DFT results

gas-phase reaction AlH3(N(CH3)3) → AlH2(N(CH3)3) + H | PBE0-D3(BJ) (remark: not checked against measurements) | enthalpy of reaction at 298 K 349.4 kJ/mol | ΔS$_{reaction}$ (T = 298 K, P = 1 bar) 126 J/(mol K)
the gas-phase abstraction GeH4 + Cl → GeH3 + HCl | CCSD(T)//ωB97X-D3(BJ) | ΔH$_{rxn}$ at 298 K -67.2 kJ/mol
abstraction reaction SiCl(CH$_3$)$_3$ + H → Si(CH$_3$)$_3$ + HCl in the gas phase | PW6B95-D3(BJ)//ωB97X-D3(BJ) | ΔH$_{rxn}$ at 298 K 61.4 kJ/mol
gas-phase reaction Hf(vinyl)4 → HfH(vinyl)3 + C2H2 | PBE0-D3(BJ) (remark: not checked against measurements) | enthalpy of reaction at 298 K 197.6 kJ/mol | entropy of reaction, ΔS$_{rxn}$ (T = 298 K, P = 1 bar) 124 J/(mol K)
gas-phase reaction Al(tBu)3 + NH3 → Al(tBu)2(NH2) + isobutane | ωB97M-V//PBE0-D3(BJ) (remark: not checked against measurements) | enthalpy of reaction at 298 K -129.0 kJ/mol | reaction Gibbs free energy at 298 K and 1 bar -139 kJ/mol | reaction Gibbs free energy at 500 K and 1 bar -146 kJ/mol | reaction Gibbs free energy at 700 K and 1 bar -152 kJ/mol
gas-phase reaction AlF3 → AlF2 + F | optB88-vdW//PBE0-D3(BJ) (remark: not checked against measurements) | enthalpy of reaction at 298 K 638.0 kJ/mol
the gas-phase reaction Hf(MeCp)2(CH3)2 + cyclo[OSiH2OSiH2OSiH2] → Hf(OSiH2OSiH2OSiH2CH3)(MeCp)2(CH3), second reactant: a molecular model of a siloxane ring of three Si; surface modeled: silica | ωB97M-V//ωB97X-D3(BJ) (remark: not checked against measurements) | ΔH$_{rxn}$ at 298 K -112.6 kJ/mol | Gibbs free energy of reaction at 100 °C and 1 bar -52.3 kJ/mol | Gibbs free energy of reaction at 200 °C and 1 bar -34.4 kJ/mol | Gibbs free energy of reaction at 300 °C and 1 bar -16.4 kJ/mol | Gibbs free energy of reaction at 400 °C and 1 bar 1.6 kJ/mol
abstraction reaction SiBr$_4$ + SiH$_3$ → SiBr$_3$ + SiH$_3$Br in the gas phase | PW6B95-D3(BJ)//ωB97X-D3(BJ) | ΔH$_{rxn}$ at 298 K -24.2 kJ/mol
gas-phase reaction of Co(CH$_2$CHCH$_2$)(CO)$_2$ with H$_2$ giving the oxidative-addition product CoH$_2$(CH$_2$CHCH$_2$)(CO)$_2$ | CCSD(T)//ωB97X-D3(BJ) (remark: the same calculation in ωB97M-V missed its lab check on transition metals' reaction enthalpies; a large T1 diagnostic; a species has a lower, rearranged form) | ΔH$_{rxn}$ at 298 K 15.6 kJ/mol
the gas-phase protolysis SiH2Cl2 + HCOOH → SiH2ClOCHO + HCl | PW6B95-D3(BJ)//ωB97X-D3(BJ) | ΔH$_{rxn}$ at 298 K 7.1 kJ/mol
ligand-exchange pathway from Ga(CH$_3$)$_3$ + BCl$_3$ to Ga(CH$_3$)$_2$Cl + BCl$_2$CH$_3$ in the gas phase | PBE0-D3(BJ)//ωB97X-D3(BJ) (remark: not checked against measurements) | ΔH$_{rxn}$ at 298 K -92.1 kJ/mol
gas-phase reaction SbI3 + NH3 → SbI2(NH2) + HI | r2SCAN-D4//PBE0-D3(BJ) (remark: not checked against measurements) | enthalpy of reaction at 298 K 90.7 kJ/mol
the gas-phase reaction Al(nPr)3 → AlH(nPr)2 + propene | r2SCAN-D4//PBE0-D3(BJ) (remark: not checked against measurements) | enthalpy of reaction at 298 K 116.4 kJ/mol
the gas-phase reaction BiF3 + NH3 → BiF2(NH2) + HF | ωB97M-V//PBE0-D3(BJ) (remark: not checked against measurements) | enthalpy of reaction at 298 K 58.0 kJ/mol | reaction Gibbs free energy at 298 K and 1 bar 54 kJ/mol | reaction Gibbs free energy at 500 K and 1 bar 52 kJ/mol | reaction Gibbs free energy at 700 K and 1 bar 49 kJ/mol
gas-phase reaction Al(iPr-amd)(C2H5)2 → Al(CH3CH(CH3)NC(CH3)NCHCH3)(C2H5)2 + CH3, iPr-amd: N,N'-diisopropylacetamidinate | RPBE//PBE0-D3(BJ) (remark: not checked against measurements) | enthalpy of reaction at 298 K 258.3 kJ/mol
abstraction reaction TaCl$_5$ + H → TaCl$_4$ + HCl in the gas phase | PW6B95-D3(BJ)//ωB97X-D3(BJ) (remark: the same calculation in ωB97M-V missed its lab check on transition metals' reaction enthalpies; strong spin-orbit coupling is left out) | ΔH$_{rxn}$ at 298 K -74.6 kJ/mol
gas-phase reaction InH2(iPr) → InH + C3H8 | CCSD(T)//PBE0-D3(BJ) (remark: not checked against measurements) | enthalpy of reaction at 298 K -45.1 kJ/mol
gas-phase reaction CH3C(CH2)NH2 → CH3CCH + NH3 | rev-vdW-DF2//PBE0-D3(BJ) (remark: not checked against measurements) | enthalpy of reaction at 298 K 141.9 kJ/mol
ligand-exchange pathway from Ti(CH$_3$)Cl$_3$ + SiH$_2$Cl$_2$ to TiCl$_4$ + SiH$_2$ClCH$_3$ in the gas phase | ωB97M-V//ωB97X-D3(BJ) (remark: not checked against measurements) | ΔH$_{rxn}$ at 298 K -60.5 kJ/mol | Gibbs free energy of reaction at 100 °C and 1 bar -56.2 kJ/mol | Gibbs free energy of reaction at 200 °C and 1 bar -54.9 kJ/mol | Gibbs free energy of reaction at 300 °C and 1 bar -53.5 kJ/mol | Gibbs free energy of reaction at 400 °C and 1 bar -52.0 kJ/mol
gas-phase reaction Al(C2H5)2(MeCp) → Al(MeCp) + CH3CH2CH2CH3 | PBE0-D3(BJ) (remark: not checked against measurements) | enthalpy of reaction at 298 K 20.5 kJ/mol | ΔS$_{reaction}$ (T = 298 K, P = 1 bar) 147 J/(mol K)
the gas-phase reaction WO2F2 → WOF2 + O | optB88-vdW//PBE0-D3(BJ) (remark: not checked against measurements) | enthalpy of reaction at 298 K 722.1 kJ/mol
gas-phase reaction SiH(CH3)3 → Si(CH3)3 + H | optB88-vdW//PBE0-D3(BJ) (remark: not checked against measurements) | enthalpy of reaction at 298 K 384.1 kJ/mol
gas-phase oxidative addition Rh(acac)(CO) + N2H4 → Rh(acac)(NH2)2(CO), acac: acetylacetonate | PBE0-D3(BJ)//ωB97X-D3(BJ) (remark: the same calculation in ωB97M-V missed its lab check on transition metals' reaction enthalpies) | ΔH$_{rxn}$ at 298 K -106.5 kJ/mol
ligand-exchange pathway from MoO$_2$Br$_2$ + SiCl$_4$ to MoO$_2$BrCl + SiBrCl$_3$ in the gas phase | r2SCAN-D4//ωB97X-D3(BJ) (remark: not checked against measurements) | ΔH$_{rxn}$ at 298 K 11.6 kJ/mol
gas-phase reaction Si(CH3)3(N(C(CH3)(NCH3))(CH3)) → Si(CH3)3(NC(CH3)(NCH3)) + CH3 | optB88-vdW//PBE0-D3(BJ) (remark: not checked against measurements; a species has a lower, rearranged form) | enthalpy of reaction at 298 K 314.0 kJ/mol
silyl-transfer reaction NbBr$_5$ + SiH$_4$ → Nb(SiH$_3$)Br$_4$ + HBr in the gas phase | r2SCAN-D4//ωB97X-D3(BJ) (remark: not checked against measurements) | ΔH$_{rxn}$ at 298 K 101.9 kJ/mol
gas-phase reaction SiI3OCH(CH2N(CH3)2)(CH3) → SiI3OC(CH2)(CH3) + HN(CH3)2 | ωB97M(2)//PBE0-D3(BJ) (remark: not checked against measurements) | enthalpy of reaction at 298 K 82.5 kJ/mol
gas-phase reaction Ir(Me-amd)(cod) + H2 → IrH(cod) + HMe-amd, Me-amd: N,N'-dimethylacetamidinato, cod: 1,5-cyclooctadiene | r2SCAN-D4//PBE0-D3(BJ) (remark: not checked against measurements) | enthalpy of reaction at 298 K 165.6 kJ/mol
gas-phase reaction Zn(C2H5)Br → ZnBr + C2H5 | r2SCAN-D4//PBE0-D3(BJ) (remark: not checked against measurements) | enthalpy of reaction at 298 K 261.4 kJ/mol
gas-phase reaction Al(acac)I2 → Al(CH3C(O)CHC(CH2)O)I2 + H, acac: acetylacetonate | RPBE//PBE0-D3(BJ) (remark: not checked against measurements) | enthalpy of reaction at 298 K 359.1 kJ/mol
the gas-phase reaction Ni(dmap)2 + H2O → Ni(OH)(dmap) + Hdmap, dmap: 1-dimethylamino-2-propoxo | PBE0-D3(BJ) (remark: not checked against measurements; a ground state's spin is unsure) | enthalpy of reaction at 298 K 75.8 kJ/mol | entropy of reaction, ΔS$_{rxn}$ (T = 298 K, P = 1 bar) 88 J/(mol K)
gas-phase reaction GeH3(NHtBu) → GeH2 + tBuNH2 | CCSD(T)//PBE0-D3(BJ) (remark: not checked against measurements) | enthalpy of reaction at 298 K 147.1 kJ/mol